Simulation summary

With HSE06 on r2SCAN geometries, we obtain for an O atom (bonded to 2 In and 1 Zn; to 2 In and 2 Zn without the defect; 2.66 Å from the defect) at an O vacancy (charge +2; the missing O was bonded to 1 In and 4 Zn; nearest metals Zn at 2.0 Å, Zn at 2.1 Å, Zn at 2.3 Å, In at 2.4 Å and Zn at 3.0 Å) in non-crystalline In-Zn oxide of metal composition In:Zn = 1:3 (remark: such values missed their lab check; a learned potential made the glass; includes a lasting rearrangement of the glass) a NQCC C_Q for ¹⁷O of -3.93 MHz. Calculations on an O atom (bonded to 2 Ga and 2 Zn; 2.92 Å from the defect) at interstitial H (charge -1; as a hydroxyl; nearest metals Ga at 2.4 Å, Ga at 2.6 Å, Zn at 2.6 Å, Zn at 2.8 Å and Zn at 3.0 Å) in non-crystalline Ga-Zn oxide of metal composition Ga:Zn = 1:2 with LAK on r2SCAN geometries (remark: such values missed their lab check; a learned potential made the glass; metals trap two of the electrons, and in HSE06 such forms are almost never as stable as charge +1) yield a NQCC C_Q for ¹⁷O of 3.23 MHz. With r2SCAN with semicore states, we obtain for an O atom (bonded to 2 Ga and 1 Zn at 1.85 to 1.90 Å) (the lower in coupling of 2 such) in non-crystalline Ga-Zn oxide of metal composition Ga:Zn = 2:1 (defect-free, melt-quenched sample 3) (remark: such values missed their lab check; a learned potential made the glass) a NQCC C_Q for ¹⁷O of 3.59 MHz. With LAK on r2SCAN geometries, we obtain for an O atom (bonded to 2 In and 2 Zn; 2.75 Å from the defect) at an O vacancy holding one H (charge -1; as H on metal; the missing O was bonded to 2 In and 2 Zn; nearest metals Zn at 2.1 Å, Zn at 2.2 Å, In at 2.5 Å, In at 2.5 Å and In at 3.2 Å) in non-crystalline In-Zn oxide of metal composition In:Zn = 2:1 (remark: such values missed their lab check; a learned potential made the glass; the structure isn't a minimum in HSE06; it may ionize in a larger cell; metals trap two of the electrons, and in HSE06 such forms are almost never as stable as charge +1; includes a lasting rearrangement of the glass) a NQCC C_Q for ¹⁷O of 2.24 MHz. With LAK on r2SCAN geometries, we obtain for an O atom (bonded to 1 In and 2 Ga at 1.91 to 2.11 Å) in non-crystalline In-Ga oxide of metal composition In:Ga = 1:2 (defect-free, melt-quenched sample 7) (remark: such values missed their lab check; a learned potential made the glass) a NQCC C_Q for ¹⁷O of 4.13 MHz. With LAK on r2SCAN geometries, we obtain for an O atom (bonded to 1 In and 3 Zn; to 1 In and 2 Zn without the defect; 2.77 Å from the defect) at interstitial H (charge -1; as H on metal; nearest metals Ga at 1.8 Å, Zn at 1.8 Å, Zn at 2.8 Å, In at 2.9 Å and Ga at 3.1 Å) in amorphous In-Ga-Zn-O (In:Ga:Zn = 1:3:2) (remark: such values missed their lab check; a learned potential made the glass; usually not the lowest form at this charge) a NQCC C_Q for ¹⁷O of -2.64 MHz. Calculations on an O atom (bonded to 1 In and 2 Ga; 2.90 Å from the defect) at interstitial H (charge +1; as a hydroxyl; nearest metals Ga at 2.4 Å, Ga at 2.6 Å, Ga at 2.9 Å, Ga at 2.9 Å and In at 3.1 Å) in non-crystalline In-Ga oxide of metal composition In:Ga = 1:5 with HSE06 on r2SCAN geometries (remark: such values missed their lab check; a learned potential made the glass; includes a lasting rearrangement of the glass) yield a NQCC C_Q for ¹⁷O of 4.89 MHz. With LAK on r2SCAN geometries, we obtain for an O atom (bonded to 3 Ga; 2.60 Å from the defect) at interstitial H (charge -1; as a hydroxyl; nearest metals Ga at 2.5 Å, Ga at 2.5 Å, Ga at 2.7 Å, Ga at 2.9 Å and Ga at 3.1 Å) in amorphous Ga2O3 (remark: such values missed their lab check; a learned potential made the glass; metals trap two of the electrons) a NQCC C_Q for ¹⁷O of 5.14 MHz. Calculations on an O atom (bonded to 1 Ga and 2 Zn; 2.69 Å from the defect) at an O vacancy with one H 4.3 Å away (charge +1; as H on metal; the missing O was bonded to 2 In and 1 Ga; the metals nearest to the vacant site are Ga at 1.9 Å, In at 2.4 Å, In at 2.9 Å, Zn at 3.3 Å and Zn at 4.0 Å) in amorphous InGaZnO4 of low density (4.75 g/cm³) with LAK on r2SCAN geometries (remark: such values missed their lab check; a learned potential made the glass) yield a NQCC C_Q for ¹⁷O of -3.89 MHz. With LAK on r2SCAN geometries, we obtain for an O atom (bonded to 1 In and 3 Zn; 3.01 Å from the defect) at an O vacancy holding two H (charge +2; as one H on metal and a hydroxyl; the missing O was bonded to 1 Ga and 3 Zn; nearest metals Ga at 1.6 Å, Zn at 2.1 Å, Zn at 2.1 Å, Zn at 2.6 Å and In at 3.4 Å) in amorphous In-Ga-Zn-O (In:Ga:Zn = 1:3:6) (remark: such values missed their lab check; a learned potential made the glass) a NQCC C_Q for ¹⁷O of 2.11 MHz. Calculations on an O atom (bonded to 3 In and 1 Ga; 3.90 Å from the defect) at interstitial H (charge +1; as a hydroxyl; nearest metals Zn at 2.3 Å, In at 2.6 Å, In at 2.6 Å, In at 2.6 Å and In at 3.0 Å) in amorphous In-Ga-Zn-O (In:Ga:Zn = 3:1:1) with r²SCAN (remark: such values missed their lab check; a learned potential made the glass; the structure isn't a minimum in HSE06; includes a lasting rearrangement of the glass) yield a NQCC C_Q for ¹⁷O of 2.62 MHz and a η (EFG) of 0.57. Calculations on an O atom (bonded to 2 In and 1 Ga; 2.93 Å from the defect) at an O vacancy holding two H (charge 0; as two H on metals; the missing O was bonded to 1 In and 2 Ga; nearest metals Ga at 2.0 Å, In at 2.1 Å, Ga at 2.5 Å, In at 3.0 Å and Ga at 3.4 Å) in amorphous In-Ga-Zn oxide (In:Ga:Zn = 2:3:1) with LAK on r2SCAN geometries (remark: such values missed their lab check; a learned potential made the glass) yield a NQCC C_Q for ¹⁷O of 4.50 MHz. Calculations on an O atom (bonded to 1 In, 2 Ga and 1 Zn; to 2 Ga and 1 Zn without the defect; 3.09 Å from the defect) at interstitial H (charge +1; as a hydroxyl; nearest metals Ga at 2.4 Å, Ga at 2.6 Å, Ga at 2.8 Å, In at 3.1 Å and Zn at 3.1 Å) in amorphous In-Ga-Zn-O (In:Ga:Zn = 2:1:1) with LAK on r2SCAN geometries (remark: such values missed their lab check; a learned potential made the glass) yield a NQCC C_Q for ¹⁷O of -3.58 MHz. Calculations on an O atom (bonded to 1 In and 2 Zn; to 2 In and 2 Zn without the defect; 3.81 Å from the defect) at an O vacancy holding one H (charge +1; as H on metal; the missing O was bonded to 2 In and 1 Zn; nearest metals Zn at 1.8 Å, In at 2.0 Å, In at 2.3 Å, In at 3.2 Å and Zn at 3.5 Å) in non-crystalline In-Zn oxide of metal composition In:Zn = 1:2 with HSE06 on r2SCAN geometries (remark: such values missed their lab check; a learned potential made the glass) yield a NQCC C_Q for ¹⁷O of 3.58 MHz. With r²SCAN, we obtain for an O atom (of a hydroxyl; neighbours Ga at 2.04 Å (which has 5 O), Zn at 2.17 Å (6 O), In at 2.36 Å (5 O); H at 0.972 Å; 0.97 Å from the defect) at interstitial H (charge +1; as a hydroxyl; nearest metals Ga at 2.5 Å, In at 2.5 Å, Ga at 2.8 Å, Zn at 2.9 Å and In at 2.9 Å) in amorphous In-Ga-Zn-O (In:Ga:Zn = 2:1:3) (remark: such values missed their lab check; a learned potential made the glass) a NQCC C_Q for ¹⁷O of -6.57 MHz and a η (EFG) of 0.57. Calculations on an O atom (bonded to 2 In and 2 Zn at 2.02 to 2.19 Å) in non-crystalline In-Zn oxide of metal composition In:Zn = 1:5 (defect-free, melt-quenched sample 4) with r2SCAN with semicore states (remark: such values missed their lab check; a learned potential made the glass) yield a NQCC C_Q for ¹⁷O of -3.03 MHz. With HSE06 on r2SCAN geometries, we obtain for an O atom (bonded to 2 Ga; to 2 Ga and 1 Zn without the defect; 1.47 Å from the defect) at interstitial H (charge +1; as a hydroxyl; nearest metals Ga at 2.3 Å, Zn at 2.3 Å, Ga at 2.7 Å, Ga at 3.0 Å and Ga at 3.6 Å) in non-crystalline Ga-Zn oxide of metal composition Ga:Zn = 5:1 (remark: such values missed their lab check; a learned potential made the glass; the sign means little, as η is near 1) a NQCC C_Q for ¹⁷O of -5.64 MHz. With LAK on r2SCAN geometries, we obtain for an O atom (bonded to 4 In; 3.90 Å from the defect) at interstitial H (charge +1; as a hydroxyl; nearest metals In at 2.6 Å, In at 2.6 Å, In at 2.6 Å, In at 2.7 Å and In at 2.8 Å) in In2O3 (amorphous) (remark: such values missed their lab check; a learned potential made the glass) a NQCC C_Q for ¹⁷O of -1.86 MHz. With r²SCAN, we obtain for an O atom (bonded to 1 Ga and 2 Zn; 2.82 Å from the defect) at an O vacancy holding one H (charge +1; as H on metal; the missing O was bonded to 2 Ga and 1 Zn; nearest metals Ga at 1.9 Å, Ga at 2.0 Å, Zn at 2.6 Å, Zn at 3.0 Å and Zn at 3.4 Å) in non-crystalline Ga-Zn oxide of metal composition Ga:Zn = 1:5 (remark: such values missed their lab check; a learned potential made the glass) a NQCC C_Q for ¹⁷O of 5.35 MHz and a η (EFG) of 0.54. With r²SCAN, we obtain for an O atom (bonded to 2 In, 1 Ga and 1 Zn; 3.12 Å from the defect) at an O vacancy (charge 0; the missing O was bonded to 2 Ga and 1 Zn; nearest metals Zn at 1.6 Å, Ga at 1.7 Å, Ga at 2.3 Å, Ga at 2.8 Å and Zn at 3.7 Å) in amorphous In-Ga-Zn-O (In:Ga:Zn = 1:2:1) (remark: such values missed their lab check; a learned potential made the glass) a NQCC C_Q for ¹⁷O of 1.78 MHz and a η (EFG) of 0.63. With r²SCAN, we obtain for an O atom (bonded to 1 Ga and 2 Zn; 3.06 Å from the defect) at interstitial H (charge -1; as H on metal; nearest metals Zn at 1.7 Å, Zn at 1.7 Å, Zn at 3.2 Å, Ga at 3.3 Å and Ga at 3.3 Å) in non-crystalline Ga-Zn oxide of metal composition Ga:Zn = 1:1 (remark: such values missed their lab check; a learned potential made the glass; usually not the lowest form at this charge) a NQCC C_Q for ¹⁷O of 4.95 MHz and a η (EFG) of 0.41. Calculations on an O atom (bonded to 4 In; 3.48 Å from the defect) at interstitial H (charge -1; as a hydroxyl; nearest metals Zn at 2.5 Å, In at 2.7 Å, In at 2.9 Å, In at 2.9 Å and In at 3.1 Å) in non-crystalline In-Zn oxide of metal composition In:Zn = 5:1 with LAK on r2SCAN geometries (remark: such values missed their lab check; a learned potential made the glass; it may ionize in a larger cell; metals trap two of the electrons, and in HSE06 such forms are almost never as stable as charge +1; includes a lasting rearrangement of the glass) yield a NQCC C_Q for ¹⁷O of -2.25 MHz. Calculations on an O atom (bonded to 3 In and 1 Zn at 2.03 to 2.28 Å) in amorphous In-Ga-Zn oxide (In:Ga:Zn = 10:1:1) (defect-free, quenched sample 5) with r2SCAN with semicore states (remark: such values missed their lab check; a learned potential made the glass) yield a NQCC C_Q for ¹⁷O of -3.06 MHz. Calculations on an O atom (bonded to 2 In, 1 Ga and 1 Zn; 2.68 Å from the defect) at interstitial H (charge -1; as a hydroxyl; nearest metals Zn at 2.4 Å, In at 2.5 Å, Zn at 2.7 Å, In at 2.9 Å and In at 3.0 Å) in amorphous In-Ga-Zn-O (In:Ga:Zn = 2:1:2) with LAK on r2SCAN geometries (remark: such values missed their lab check; a learned potential made the glass; it may ionize in a larger cell; metals trap two of the electrons, and in HSE06 such forms are almost never as stable as charge +1) yield a NQCC C_Q for ¹⁷O of 1.72 MHz. With HSE06 on r2SCAN geometries, we obtain for an O atom (bonded to 1 In, 1 Ga and 1 Zn; 2.93 Å from the defect) at interstitial H (charge +1; as a hydroxyl; nearest metals In at 2.7 Å, Zn at 2.9 Å, In at 3.0 Å, Zn at 3.0 Å and In at 3.0 Å) in amorphous In-Ga-Zn oxide (In:Ga:Zn = 2:2:1) (remark: such values missed their lab check; a learned potential made the glass; includes a lasting rearrangement of the glass) a NQCC C_Q for ¹⁷O of 5.43 MHz. Calculations on an O atom (bonded to 3 In and 1 Ga; 3.05 Å from the defect) at an O vacancy (charge 0; the missing O was bonded to 2 In and 2 Ga; nearest metals Ga at 1.6 Å, In at 2.1 Å, Ga at 2.2 Å, In at 2.4 Å and Ga at 3.4 Å) in amorphous In-Ga oxide (In:Ga = 2:1) with r²SCAN (remark: such values missed their lab check; a learned potential made the glass; the structure isn't a minimum in HSE06; the sign means little, as η is near 1) yield a NQCC C_Q for ¹⁷O of -2.84 MHz and a η (EFG) of 0.93. Calculations on an O atom (bonded to 2 In and 1 Ga at 1.87 to 2.15 Å) in amorphous In-Ga-Zn-O (In:Ga:Zn = 1:4:1) (defect-free, melt-quenched sample 5) with LAK on r2SCAN geometries (remark: such values missed their lab check; a learned potential made the glass) yield a NQCC C_Q for ¹⁷O of 6.60 MHz. Calculations on an O atom (bonded to 2 In and 1 Ga; 2.81 Å from the defect) at an O vacancy holding one H (charge -1; as H on metal; the missing O was bonded to 1 In and 2 Ga; nearest metals Ga at 1.8 Å, In at 2.4 Å, Ga at 2.8 Å, In at 3.4 Å and Ga at 3.5 Å) in amorphous In-Ga-Zn-O (In:Ga:Zn = 3:2:1) with LAK on r2SCAN geometries (remark: such values missed their lab check; a learned potential made the glass; it may ionize in a larger cell; metals trap two of the electrons, and in HSE06 such forms are almost never as stable as charge +1) yield a NQCC C_Q for ¹⁷O of 4.15 MHz. With LAK on r2SCAN geometries, we obtain for an O atom (bonded to 3 In; to 4 In without the defect; 2.72 Å from the defect) at interstitial H (charge -1; as a hydroxyl; nearest metals Ga at 2.4 Å, In at 2.4 Å, In at 2.5 Å, In at 2.7 Å and In at 3.5 Å) in non-crystalline In-Ga oxide of metal composition In:Ga = 3:1 (remark: such values missed their lab check; a learned potential made the glass; metals trap two of the electrons, and in HSE06 such forms are almost never as stable as charge +1; includes a lasting rearrangement of the glass) a NQCC C_Q for ¹⁷O of 5.26 MHz. With r²SCAN, we obtain for an O atom (bonded to 2 Ga and 1 Zn; 3.77 Å from the defect) at interstitial H (charge -1; as a hydroxyl; nearest metals Zn at 2.5 Å, Zn at 2.6 Å, Ga at 2.7 Å, In at 2.9 Å and Zn at 3.0 Å) in amorphous In-Ga-Zn-O (In:Ga:Zn = 1:1:2) (remark: such values missed their lab check; a learned potential made the glass; metals trap two of the electrons, and in HSE06 such forms are almost never as stable as charge +1; includes a lasting rearrangement of the glass) a NQCC C_Q for ¹⁷O of 4.69 MHz and a η (EFG) of 0.42.